Simulation summary

* EuB3O6 (R3): r2SCAN meta-GGA largest site-resolved magnetic moment 6.10 μ_B, μ_0M_s 0.84 T, energy change from FM to the most stable non-FM ordering 4 meV per magnetic atom
* CrAsO3 (R-3): r2SCAN+U largest site-resolved magnetic moment 2.38 μ_B, μ_0M_s 0.00 T, energy change from FM to the most stable non-FM ordering -105.9 meV per magnetic atom
* CoFeTi2Sb2 (P-4m2): DFT (PBE) largest site-resolved magnetic moment 1.05 μ_B, μ_0M_s 0.10 T, modulus of the electron spin polarization P(EF) 72 %, energy change from FM to the most stable non-FM ordering 6 meV per magnetic atom
* FeCl4 (I-42m): r2SCAN+U+rVV10 largest site-resolved magnetic moment 3.73 μ_B, μ_0M_s 0.37 T, modulus of the electron spin polarization P(EF) 100 %, energy change from FM to the most stable non-FM ordering 28 meV per magnetic atom
* Mn5O13P2 (P-1): r2SCAN meta-GGA largest site-resolved magnetic moment 3.81 μ_B, μ_0M_s 0.00 T, energy change from FM to the most stable non-FM ordering -33 meV per magnetic atom
* NiCu2O3 (Pmmn): r2SCAN meta-GGA largest site-resolved magnetic moment 1.58 μ_B, μ_0M_s 0.00 T, energy change from FM to the most stable non-FM ordering -102.5 meV per magnetic atom
* Cr5Ba6SiO16 (R3): r2SCAN+U (remark: the magnetic order is undecided) largest site-resolved magnetic moment 2.39 μ_B, μ_0M_s 0.00 T, energy change from FM to the most stable non-FM ordering -97 meV per magnetic atom
* VFeCoO5 (C2/m): r2SCAN+U largest site-resolved magnetic moment 3.80 μ_B, μ_0M_s 0.00 T, energy change from FM to the most stable non-FM ordering -56 meV per magnetic atom
* KLiCoO2 (P21/c): r2SCAN meta-GGA largest site-resolved magnetic moment 2.25 μ_B, μ_0M_s 0.00 T, energy change from FM to the most stable non-FM ordering -51 meV per magnetic atom
* CuPdF4 (P21): r2SCANh largest site-resolved magnetic moment 1.40 μ_B, μ_0M_s 0.00 T, energy change from FM to the most stable non-FM ordering -29 meV per magnetic atom
* VB3O6 (P21/m): r2SCAN+U (remark: the magnetic order is undecided) largest site-resolved magnetic moment 1.59 μ_B, μ_0M_s 0.20 T, energy change from FM to the most stable non-FM ordering 0.0 meV per magnetic atom
* Fe2BO6C (R32): r2SCAN meta-GGA largest site-resolved magnetic moment 3.66 μ_B, μ_0M_s 0.00 T
* OsFeCa2O6 (P2_1/m): r2SCAN meta-GGA largest site-resolved magnetic moment 3.76 μ_B, μ_0M_s 0.00 T, energy change from FM to the most stable non-FM ordering -183.1 meV per magnetic atom
* Gd2OSe2 (Pnma): r2SCAN meta-GGA largest site-resolved magnetic moment 6.87 μ_B, μ_0M_s 0.00 T, energy change from FM to the most stable non-FM ordering -5 meV per magnetic atom
* N2H8MoCl6 (I4/mmm): r2SCAN+rVV10 largest site-resolved magnetic moment 1.34 μ_B, μ_0M_s 0.00 T
* Cr2Cs3I3Br6 (R3m): DFT (PBE) largest site-resolved magnetic moment 2.78 μ_B, μ_0M_s 0.00 T, energy change from FM to the most stable non-FM ordering -1 meV per magnetic atom
* NaEuAu2 (Cmcm): DFT (PBE) largest site-resolved magnetic moment 6.74 μ_B, μ_0M_s 0.82 T, modulus of the electron spin polarization P(EF) 49 %, energy change from FM to the most stable non-FM ordering 11 meV per magnetic atom
* AgEuSb (P6_3/mmc): r2SCAN meta-GGA largest site-resolved magnetic moment 6.92 μ_B, μ_0M_s 1.00 T, modulus of the electron spin polarization P(EF) 99 %, energy change from FM to the most stable non-FM ordering 5 meV per magnetic atom
* Co5CeP3 (Cmcm): r2SCAN meta-GGA largest site-resolved magnetic moment 0.83 μ_B, μ_0M_s 0.08 T, modulus of the electron spin polarization P(EF) 4 %
* β-ReO2: r2SCAN meta-GGA largest site-resolved magnetic moment 0.33 μ_B, μ_0M_s 0.00 T, energy change from FM to the most stable non-FM ordering -25.3 meV per magnetic atom
* Mn2KP2 (I4/mmm): r2SCAN meta-GGA largest site-resolved magnetic moment 3.45 μ_B, μ_0M_s 0.00 T, modulus of the electron spin polarization P(EF) 0.0 %, energy change from FM to the most stable non-FM ordering -297 meV per magnetic atom
* L12 Mn3Sb (Pm-3m): r2SCAN meta-GGA largest site-resolved magnetic moment 4.00 μ_B, μ_0M_s 0.57 T, modulus of the electron spin polarization P(EF) 49 %, energy change from FM to the most stable non-FM ordering -119 meV per magnetic atom
* MoAgO2F4 (P-1): r2SCAN meta-GGA largest site-resolved magnetic moment 0.51 μ_B, μ_0M_s 0.00 T, energy change from FM to the most stable non-FM ordering -41 meV per magnetic atom
* CoNpB4 (Pbam): r2SCAN meta-GGA (remark: the magnetic order is undecided) largest site-resolved magnetic moment 2.93 μ_B, μ_0M_s 0.88 T, modulus of the electron spin polarization P(EF) 1 %
* Ca3Ti2Ir2O12 (P1): r2SCAN+rVV10 largest site-resolved magnetic moment 0.79 μ_B, μ_0M_s 0.21 T, modulus of the electron spin polarization P(EF) 100 %, energy change from FM to the most stable non-FM ordering 27 meV per magnetic atom
* CsCl-type RhMn: r2SCAN meta-GGA (remark: the magnetic order is undecided) largest site-resolved magnetic moment 3.89 μ_B, μ_0M_s 0.00 T, modulus of the electron spin polarization P(EF) 0.0 %, energy change from FM to the most stable non-FM ordering -1 meV per magnetic atom [observed: RhMn (tetragonal CuAu (L1_0) type, P4/mmm): ordered moment = 2.3 μB (for Mn, 77 K, neutron diffraction)]
* Ni2NbZr (Pmma): r2SCAN meta-GGA largest site-resolved magnetic moment 0.28 μ_B, μ_0M_s 0.15 T, modulus of the electron spin polarization P(EF) 15 %, energy change from FM to the most stable non-FM ordering 0.0 meV per magnetic atom
* WHf2O6 (Cmmm): r2SCAN meta-GGA (remark: the magnetic order is undecided) largest site-resolved magnetic moment 0.40 μ_B, μ_0M_s 0.11 T, modulus of the electron spin polarization P(EF) 80 %, energy change from FM to the most stable non-FM ordering 2.7 meV per magnetic atom
* Co2PO4F (I4_1/amd): r2SCAN+U largest site-resolved magnetic moment 2.63 μ_B, μ_0M_s 0.00 T, energy change from FM to the most stable non-FM ordering -13 meV per magnetic atom
* FeBiF6 (R-3): r2SCAN+U largest site-resolved magnetic moment 4.10 μ_B, μ_0M_s 0.00 T, energy change from FM to the most stable non-FM ordering -6 meV per magnetic atom
* Ni2MgGd2 (P4/mbm): r2SCAN meta-GGA (remark: the magnetic order is undecided) largest site-resolved magnetic moment 7.10 μ_B, modulus of the electron spin polarization P(EF) 0.0 %
* Mn3CdTe4 (P-4m2): r2SCAN meta-GGA largest site-resolved magnetic moment 4.37 μ_B, μ_0M_s 0.00 T, energy change from FM to the most stable non-FM ordering -83 meV per magnetic atom